Computed values

At the vdW-DF-cx level, LuCrB4 (Cmmm) shows an average DOS within approximately ±0.4 eV of the Fermi level of 0.219 states/eV per atom. According to SCAN, ω-tungsten diboride has an average DOS within approximately ±0.4 eV of the Fermi level of 0.255 states/eV per atom. According to MGGAC, Ni4Hf8As3P (No. 8) has an average DOS within approximately ±0.4 eV of the Fermi level of 0.577 states/eV per atom. According to r²SCAN, In9LaCa2 (No. 139) has an average DOS within approximately ±0.4 eV of the Fermi level of 0.490 states/eV per atom. According to HSE06, Al3Co6Y2B (No. 187) (-3% axial strain in the [0001] direction) has an average DOS within approximately ±0.4 eV of the Fermi level of 0.294 states/eV per atom and a highest spin moment of any atom of 1.758 Bohr magnetons. According to AM05, RuCo2Ni2Si10 (R3m) (+2.4% uniaxial strain along [0001]) has an average DOS within approximately ±0.4 eV of the Fermi level of 0.266 states/eV per atom. At the HSE06 level, Co4LaB (No. 191) (treated as non-magnetic) shows an average DOS within approximately ±0.4 eV of the Fermi level of 0.592 states/eV per atom. At the LDA level, Ga12AuPtSr2 (No. 139) ((100) plane strained biaxially by +3%) shows an average DOS within approximately ±0.4 eV of the Fermi level of 0.305 states/eV per atom. According to vdW-DF3-opt2, TaMo15 (Pm-3m) has an average DOS within approximately ±0.4 eV of the Fermi level of 0.611 states/eV per atom. At the r²SCAN level, RhIr2Se8 (No. 2) shows an average DOS within approximately ±0.4 eV of the Fermi level of 0.348 states/eV per atom. At the PBEsol level, VTiO4 (No. 26) ((001) plane strained biaxially by +0.75%) shows an average DOS within approximately ±0.4 eV of the Fermi level of 0.237 states/eV per atom, a near-EF spin polarization of 69.42 %, a highest spin moment of any atom of 0.961 Bohr magnetons, a strain energy of 0.890 meV/atom and a mean in-plane stress (negative in compression) of 1.417 GPa. At the r2SCAN-L level, HfZr2PdNi3Sb4 (Pm) (+1.6% biaxial strain in the (001) plane) shows an average DOS within approximately ±0.4 eV of the Fermi level of 0.477 states/eV per atom. According to r2SCAN+SOC, HfRh (Pmma) has an average DOS within approximately ±0.4 eV of the Fermi level of 0.747 states/eV per atom. According to HSE06, Hf4TeS (Pmma) has an average DOS within approximately ±0.4 eV of the Fermi level of 0.360 states/eV per atom. At the r2SCAN+D3(BJ) level, NbTaS4 (No. 164) ((0001) plane strained biaxially by +1%) shows an average DOS within approximately ±0.4 eV of the Fermi level of 0.665 states/eV per atom, a strain energy of 3.399 meV/atom and a mean in-plane stress (negative in compression) of 2.600 GPa. At the SG4 level, AuSn3Nb8C4 (No. 44) (at p = 3 GPa) shows an average DOS within approximately ±0.4 eV of the Fermi level of 0.500 states/eV per atom. According to PBEsol, Al4Rh4Ir4CdZn3 (No. 215) (constrained to the Mg3CdIr4Rh4Al4 lattice) (remark: doubtful) has an average DOS within approximately ±0.4 eV of the Fermi level of 0.353 states/eV per atom. At the PBEsol level, Co6NiSn2Si2 (P3m1) (on the lattice of Co6NiGe2Si2) shows an average DOS within approximately ±0.4 eV of the Fermi level of 0.912 states/eV per atom, a near-EF spin polarization of -15.06 % and a highest spin moment of any atom of 0.558 Bohr magnetons. According to HSE06, Hf3GeN2 (P63/mmc) has an average DOS within approximately ±0.4 eV of the Fermi level of 0.235 states/eV per atom. At the rev-vdW-DF2 level, VMo3Se3Te5 (No. 156) (at p = 3 GPa) shows an average DOS within approximately ±0.4 eV of the Fermi level of 0.232 states/eV per atom, a near-EF spin polarization of -15.42 % and a highest spin moment of any atom of 0.777 Bohr magnetons. At the r²SCAN level, Ga2ZnIr2Co2Fe (No. 74) shows an average DOS within approximately ±0.4 eV of the Fermi level of 0.403 states/eV per atom, a near-EF spin polarization of -20.81 %, a highest spin moment of any atom of 3.141 Bohr magnetons and a total-energy difference E − E(ordered P4mm) of -0.320 meV/atom. At the PBEsol level, BaCaCuZn4Ge3 (P-4m2) shows an average DOS within approximately ±0.4 eV of the Fermi level of 0.324 states/eV per atom. At the r²SCAN level, TiNbAl6 (Cmme) (at 8 GPa) shows an average DOS within approximately ±0.4 eV of the Fermi level of 0.276 states/eV per atom. According to PBEsol, PdPt2Fe8Mn (No. 38) (+6.75% shear deformation between [001] and [010]) (remark: not the ground state; doubtful: the cells may differ in a second way, such as a distortion that only some of them made, so their differences needn't come from the stated change) has an average DOS within approximately ±0.4 eV of the Fermi level of 1.181 states/eV per atom.